Simulation summary

Calculations on HfWO5 (Pm) (+3% biaxial strain in the (100) plane, other dimensions held) with CHGNet 0.3.0 (machine-learned potential) yield a total energy per atom referenced to zero strain of 28.00 meV per atom and a direction-averaged in-plane stress σip (positive for tension) of 10.08 GPa.
With CHGNet 0.3.0 (machine-learned potential), we obtain for CoNi3Si4 (Pm) (+3% biaxial strain in the (010) plane) (remark: doubtful: it relaxed to a cell whose proportions differ from the given one's by over 8%) a total energy per atom referenced to zero strain of 3.582 meV per atom and a direction-averaged in-plane stress σip (positive for tension) of 1.053 GPa.
With PBEsol, we obtain for Mg2GeSiO6 (R3) (+1% biaxial strain in the (0001) plane) a total energy per atom referenced to zero strain of 2.785 meV per atom and a direction-averaged in-plane stress σip (positive for tension) of 4.791 GPa.
Calculations on In3AlO6 (R3) (-2% biaxial strain in the (10-10) plane) with SevenNet-0 (machine-learned potential) yield a total energy per atom referenced to zero strain of 7.299 meV per atom and a direction-averaged in-plane stress σip (positive for tension) of -4.919 GPa.
With PBEsol, we obtain for BaTiO3 (Amm2) (-1.5% uniaxial strain along [010]) a total energy per atom referenced to zero strain of 2.227 meV per atom and a stress along the uniaxial loading direction (positive for tension) of -3.547 GPa.
With PBEsol, we obtain for Ba2ZrTiO6 (P4/mmm) (+1.5% uniaxial strain along [110]) a total energy per atom referenced to zero strain of 2.270 meV per atom and a stress along the uniaxial loading direction (positive for tension) of 3.757 GPa.
Calculations on Cd4SSe2Te (P3m1) (+1.5% biaxial strain in the (0001) plane) with PBE yield a total energy per atom referenced to zero strain of 2.845 meV per atom and a direction-averaged in-plane stress σip (positive for tension) of 1.082 GPa.
Calculations on Hf3ZrS8 (C2/m) (+2% uniaxial strain along [001]) with CHGNet 0.3.0+D3(BJ) (machine-learned potential) yield a total energy per atom referenced to zero strain of 1.274 meV per atom and a stress along the uniaxial loading direction (positive for tension) of 1.085 GPa.
Calculations on Bi3SbSe3Te3 (Cm) (+3% biaxial strain in the (001) plane, other dimensions held) with MACE-MPA-0 (machine-learned potential) yield a total energy per atom referenced to zero strain of 7.302 meV per atom and a direction-averaged in-plane stress σip (positive for tension) of 0.998 GPa.
Calculations on Cd2HgZnSe4 (Cm) (+2% biaxial strain in the (001) plane) with PBE yield a total energy per atom referenced to zero strain of 4.148 meV per atom and a direction-averaged in-plane stress σip (positive for tension) of 1.156 GPa.
Calculations on Ba2SrTi3O9 (P4mm) (-0.8% biaxial strain in the (001) plane) with rigid-ion Morse (force field) (remark: doubtful) yield a total energy per atom referenced to zero strain of 1.155 meV per atom and a direction-averaged in-plane stress σip (positive for tension) of -1.859 GPa.
Calculations on wurtzite BN (+1% uniaxial strain along [0001]) with r2SCAN yield a total energy per atom referenced to zero strain of 1.784 meV per atom and a stress along the uniaxial loading direction (positive for tension) of 10.17 GPa.
Calculations on CoPt2Ni3 (Cm) (+0.8% biaxial strain in the (100) plane) with EAM (force field) yield a total energy per atom referenced to zero strain of 0.732 meV per atom and a direction-averaged in-plane stress σip (positive for tension) of 1.185 GPa.
Calculations on a two-dimensional (2D) nanosheet of PbBi2Se4 (+3% uniaxial strain in its plane, at right angles to a shortest lattice vector, other dimensions held) with PET-OMAD-S (machine-learned potential) yield a total energy per atom referenced to zero strain of 3.831 meV per atom and an in-plane uniaxial stress (+ tensile, − compressive) of 1.919 N/m.
With PBE, we obtain for CdZnSeTe (P3m1) (-4.5% uniaxial strain along [1-100]) a total energy per atom referenced to zero strain of 9.646 meV per atom and a stress along the uniaxial loading direction (positive for tension) of -2.215 GPa.
With PBE, we obtain for GeSiO4 (C2) (-0.75% biaxial strain in the (001) plane) a total energy per atom referenced to zero strain of 0.645 meV per atom and a direction-averaged in-plane stress σip (positive for tension) of -0.533 GPa.
Calculations on Ga8Se5S3 (Cm) (-3.6% biaxial strain in the (100) plane, other dimensions held) with r2SCAN+D3(BJ) (remark: doubtful) yield a total energy per atom referenced to zero strain of 29.73 meV per atom.
Calculations on pyrochlore Cd2Ta2O7 (+1% uniaxial strain along [110]) with MACE-MPA-0 (machine-learned potential) yield a total energy per atom referenced to zero strain of 0.885 meV per atom and a stress along the uniaxial loading direction (positive for tension) of 2.129 GPa.
With PBE, we obtain for TaNb4C5 (R-3m) (+1.5% biaxial strain in the (0001) plane) a total energy per atom referenced to zero strain of 8.787 meV per atom and a direction-averaged in-plane stress σip (positive for tension) of 8.344 GPa.
Calculations on MoSi2-type OsAl2 (+1.6% biaxial strain in the (001) plane, other dimensions held) with PET-OMAD-S (machine-learned potential) yield a total energy per atom referenced to zero strain of 9.125 meV per atom and a direction-averaged in-plane stress σip (positive for tension) of 6.388 GPa.
With LDA, we obtain for SnSiO4 (Cmmm) (-1% uniaxial strain along [100]) a total energy per atom referenced to zero strain of 1.387 meV per atom and a stress along the uniaxial loading direction (positive for tension) of -4.380 GPa.
With GFN1-xTB (tight binding), we obtain for WMoS3Se (P3m1) (-1.5% uniaxial strain along [0001]) (remark: doubtful: it relaxed to a cell whose proportions differ from the given one's by over 8%) a total energy per atom referenced to zero strain of 1.187 meV per atom and a stress along the uniaxial loading direction (positive for tension) of -1.497 GPa.
Calculations on TaNbW5Mo (R3m) (+0.8% biaxial strain in the (0001) plane) with PBEsol yield a total energy per atom referenced to zero strain of 2.665 meV per atom and a direction-averaged in-plane stress σip (positive for tension) of 3.652 GPa.
Calculations on CaMoS2Cl (I-4m2) (+1.5% uniaxial strain along [100]) with LDA (remark: doubtful) yield a total energy per atom referenced to zero strain of 1.125 meV per atom.